[r²SCAN] missing O atom with H added, near the boundary of amorphous Al2O3 on amorphous SiO2, depth in a-Al2O3 = 2.6 Å, relative to interface 1 (remark: one site in one model; includes a wider rearrangement of the stack; a lower structure may be missing; not checked against measurements): binding energy (positive if bound) relative to interstitial H 2.1 Å into the amorphous Al2O3 (Fermi level at mid-gap of amorphous Al2O3) = 0.97 eV